1. CaGaGe [P63/mmc]: DFT (r2SCAN) ratio of the second-greatest to the greatest of the three principal plasma energies 0.63, share of sunlight that a flat surface absorbs 49 %, transmittance of daylight through a film 200 nm thick 0.00 %, plasmonic quality −ε1/ε2 at 555 nm 0.00, reflectance at 555 nm 51 %, contrast of the reflectance between polarisations at 555 nm 0 points
2. HfZr4C4 [I4/m]: DFT (r2SCAN) ratio of the second-greatest to the greatest of the three principal plasma energies 0.99, share of sunlight that a flat surface absorbs 53 %, transmittance of daylight through a film 10 nm thick 30 %, plasmonic quality −ε1/ε2 at 633 nm 0.00, reflectance at 633 nm 45 %, contrast of the reflectance between polarisations at 633 nm 11 points